LiCu₂VSe₂S₂ (P2, #3) by DFT-LDA -> GH 12.95 GPa, Young's modulus (Voigt–Reuss–Hill average) 34.03 GPa, max. Γ phonon freq. (computed cell) 483.2 cm⁻¹, mixing enthalpy with respect to P4̄2m LiCu₂VSe₄ and P4̄2m LiCu₂VS₄ -3.858 meV/atom, Voigt-Reuss-Hill Poisson ratio ν_VRH 0.314, isotropic aggregate VP 3.412 km/s
CaZn₃Ge (P4mm, #99) by PET-OMat-S (machine-learned potential) -> GH 35.83 GPa, Young's modulus (Voigt–Reuss–Hill average) 89.08 GPa, single-crystal elastic constant C11 103.1 GPa, single-crystal elastic constant C12 28.71 GPa, single-crystal elastic constant C13 35.10 GPa, single-crystal elastic constant C33 118.4 GPa
Sr2IrH5 (I4mm) by SOGGA -> GH 29.61 GPa, Young's modulus (Voigt–Reuss–Hill average) 73.32 GPa, single-crystal elastic constant C11 78.82 GPa, single-crystal elastic constant C12 33.93 GPa, single-crystal elastic constant C13 25.02 GPa
CdSnSSe (R-3m) by PET-MAD-S 1.6 (machine-learned potential) -> GH 24.13 GPa, Young's modulus (Voigt–Reuss–Hill average) 63.95 GPa, single-crystal elastic constant C11 90.82 GPa, single-crystal elastic constant C12 46.24 GPa, single-crystal elastic constant C13 46.25 GPa, single-crystal elastic constant C33 88.44 GPa
ordered Cd₀.₅Hg₀.₂₅Zn₀.₂₅Te (Cm, #8) by Stillinger-Weber (force field) -> GH 18.64 GPa, Young's modulus (Voigt–Reuss–Hill average) 49.15 GPa, Voigt-Reuss-Hill Poisson ratio ν_VRH 0.318, isotropic aggregate VP 3.304 km/s, polycrystalline transverse sound velocity 1.705 km/s, θD from the mean sound velocity 178.3 K
MoNb (Fd3̄m, #227) by PET-OMAD-S (machine-learned potential) -> GH 59.66 GPa, Young's modulus (Voigt–Reuss–Hill average) 163.0 GPa, single-crystal elastic constant C11 320.3 GPa, single-crystal elastic constant C12 143.7 GPa, single-crystal elastic constant C44 45.66 GPa, Voigt-Reuss-Hill Poisson ratio ν_VRH 0.366
V2S5 (C2/c) by PET-OMat-S (machine-learned potential) -> GH 41.57 GPa, Young's modulus (Voigt–Reuss–Hill average) 102.2 GPa, Voigt-Reuss-Hill Poisson ratio ν_VRH 0.229, isotropic aggregate VP 5.875 km/s, polycrystalline transverse sound velocity 3.482 km/s, θD from the mean sound velocity 437.0 K
CsGeSe3 (P-1) by PET-MAD-S 1.6+D3(BJ) (machine-learned potential) -> GH 6.74 GPa, Young's modulus (Voigt–Reuss–Hill average) 17.72 GPa, Voigt-Reuss-Hill Poisson ratio ν_VRH 0.315, isotropic aggregate VP 2.355 km/s, polycrystalline transverse sound velocity 1.223 km/s, θD from the mean sound velocity 127.5 K